HSE06+D3(BJ) gives a Br_{S} center in BFS (space group No. 11) (site fraction 1/16) (remark: doubtful: it includes the strain energy of another functional's geometry) a substitutional energy of 2.64 eV.